Calculated properties

1. SrNi12B6 [R-3m, no. 166], (13-41) face, spin polarisation off: r²SCAN surface formation energy 2.18 J/m^2
2. BaNiGe [Pnma], (100) surface, no spin: r²SCAN surface formation energy 0.75 J/m^2
3. HfIrSi [Pnma], (111) surface: r²SCAN surface formation energy 2.38 J/m^2
4. C15 Laves phase TaV2, (100) face: r²SCAN surface formation energy 3.02 J/m^2
5. Ba2YTaO6 [Fm-3m], (311) surface: r²SCAN surface formation energy 1.38 J/m^2
6. LaAl3Ge [I4mm, no. 107], (114) face: PBE surface formation energy 0.76 J/m^2
7. PtBe5 [F-43m, no. 216], (100) face: r²SCAN+rVV10 surface formation energy 2.71 J/m^2
8. RbCu4Sn2 [R-3m, no. 166], (0001) face, another cut of the same face: r²SCAN surface formation energy 0.60 J/m^2
9. YCu2InP2 [P-3m1, no. 164], (0001) face: r²SCAN surface formation energy 0.21 J/m^2
10. Nb4N5 [I4/m, no. 87], (130) face: r²SCAN surface formation energy 1.40 J/m^2
11. Ti3SnH [Pm-3m], (111) surface: r²SCAN+rVV10 surface formation energy 1.62 J/m^2
12. CsRu2P2 [I4/mmm], (001) surface, another cut: PBE surface formation energy 0.51 J/m^2
13. Mg5Pd4Pt2Hg [P4mm], (106) surface: r²SCAN surface formation energy 1.20 J/m^2
14. Li3Pd2H2 [I4/mmm, no. 139], (001) face: r²SCAN surface formation energy 0.34 J/m^2
15. KNO2 [Imm2], (100) surface: r²SCAN+rVV10 surface formation energy 0.24 J/m^2
16. SrPt2 [P6/mmm, no. 191], (10-11) face: PBE surface formation energy 1.01 J/m^2